## La₃Mg₇Ir₄ (No. 12)
DFT-r2SCAN results
real part of the dielectric constant at a wavelength of 633 nm: -2.4
Im(ε) at 633 nm: 21

## TiCoRhSi (No. 216)
DFT-r2SCAN results
real part of the dielectric constant at a wavelength of 633 nm: 23
Im(ε) at 633 nm: 14